Computed values

AlAsIn<sub>3</sub>P<sub>3</sub> [Pmm2] by PET-OMat-S (machine-learned potential) (remark: without LO-TO splitting) => highest zone-center phonon frequency 379 cm-1
Tl2MoO2S2 [C2/c] by r²SCAN (remark: without LO-TO splitting) => highest zone-center phonon frequency 861 cm-1